First-principles data

- HfTaB4 [No. 191]: r2SCAN+rVV10 magnetic moment 0.00 μB/atom
- Zn2AlAsSe2 [No. 156]: r2SCAN+rVV10 magnetic moment 0.00 μB/atom
- TaI2F7 [No. 15]: rev-vdW-DF2 magnetic moment 0.00 μB/atom
- Hg3NbF6 [No. 162]: rev-vdW-DF2 magnetic moment 0.00 μB/atom
- TiOF2 [No. 123]: r²SCAN magnetic moment 0.00 μB/atom
- Nb3GaB5 [No. 189]: r²SCAN magnetic moment 0.00 μB/atom
- PtCd3 [No. 139]: r²SCAN magnetic moment 0.00 μB/atom
- C14 ScOs2: r²SCAN magnetic moment 0.00 μB/atom
- wurtzite CdSe [P63mc]: r2SCAN+rVV10 magnetic moment 0.00 μB/atom
- MgPdAl [No. 62]: r²SCAN magnetic moment 0.00 μB/atom
- Sn2OF2 [C2/m]: r²SCAN magnetic moment 0.00 μB/atom
- RhIrPt [Pnma]: r²SCAN magnetic moment 0.00 μB/atom